r²SCAN+rVV10 gives bismuth incorporated on the tellurium sublattice (Bi_{Te}) (site 1 of 2) in rhombohedral In4Te2SeS (R3m, rhombohedral) (1 in 8) a substitution energy of 1.52 eV.

DFT (r2SCAN) gives antimony incorporated on the sulfur sublattice (Sb_{S}) (next to 2 Ba, 3 K and 1 Th) in monoclinic K2BaThS4 (P2/m, monoclinic) (1 in 16) a substitution energy of 3.76 eV.

MACE-MPA-0 (machine-learned potential) predicts that vanadium incorporated on the niobium sublattice in a sheet of NbS2 (1 in 12) has a substitution energy of 0.57 eV.

DFT (LDA) gives chlorine incorporated on the sulfur sublattice (Cl_{S}) (site 1 of 3) in monoclinic BaCaGeS4 (P21/m, monoclinic) (1 in 16) (remark: doubtful: it includes the strain energy of another functional's geometry) a substitution energy of 0.22 eV.

r²SCAN+D3(BJ)-ATM predicts that antimony incorporated on the tellurium sublattice (Sb_{Te}) in rhombohedral RbScTe2 (R-3m, rhombohedral) (1 in 14) (remark: doubtful: the k-mesh, or the interpolation on it, may be too coarse) has a substitution energy of 2.13 eV.

DFT (r2SCAN) gives phosphorus incorporated on the oxygen sublattice (P_{O}) (6-fold site) in orthorhombic SrCu2O3 (Cmmm, orthorhombic) (1 in 18) a substitution energy of 5.32 eV.

DFT (LDA) predicts that gold incorporated on the iridium sublattice (Au_{Ir}) in cubic HfIrCu4 (F-43m, cubic) (1 in 4) has a substitution energy of -0.31 eV.

DFT (r2SCAN) gives cobalt incorporated on the aluminum sublattice (Co_{Al}) (next to 8 Al and 4 Ti) in HfGa2-type TiAl2 (1 in 16) a substitution energy of 0.58 eV.

DFT-PBEsol gives iridium incorporated on the silicon sublattice (Ir_{Si}) (site 5 of 5) in trigonal SiC (P3m1, trigonal) (1 in 20) a substitution energy of 4.46 eV.

DFT (r2SCAN) gives zinc incorporated on the rhodium sublattice (Zn_{Rh}) (12-fold site) in hexagonal Rh2Al5 (P63/mmc, hexagonal) (1 in 8) a substitution energy of 3.56 eV.

DFT-PBEsol gives In substituting for Pd (site 4 of 4) in Y2ZrPd9 (P4/mmm) (1 in 18) a substitution energy of 0.37 eV.

r²SCAN+D3(BJ)-ATM gives N substituting for O (site 1 of 5) in NaBaScSi2O7 (P21/m) (1 in 14) a substitution energy of 5.02 eV.

hybrid DFT (HSE06) predicts that bismuth incorporated on the antimony sublattice (Bi_{Sb}) (site 2 of 2) in tetragonal In4Sb3Se (I-42m, tetragonal) (1 in 12) has a substitution energy of 0.28 eV.

DFT (r2SCAN) predicts that zinc incorporated on the aluminum sublattice (Zn_{Al}) in trigonal In5AlN5As (P3m1, trigonal) (1 in 4) (remark: doubtful) has a substitution energy of 1.86 eV.

DFT (r2SCAN) predicts that Sb substituting for Sn (site 1 of 4) in Sn4GeS4Se (Cm) (1 in 12) (remark: doubtful: it includes the strain energy of another functional's geometry) has a substitution energy of 1.21 eV.

r²SCAN+D4 gives boron incorporated on the carbon sublattice (B_{C}) in tetragonal KC (I41/acd, tetragonal) (1 in 16) a substitution energy of 2.35 eV.